atomic N on the stepped Mo(321) surface, nitrogen in the energetically favored site, area density 1.8 nm⁻² | r2SCAN+rVV10 on rescaled rev-vdW-DF2 geometries (remark: the same calculation in rev-vdW-DF2 missed its lab check on pure metals) | E<sub>ad</sub> of N with μ_N = E(NH<sub>3</sub>) − (3/2) E(H<sub>2</sub>) (gas-phase molecules, negative if exothermic): -0.71 eV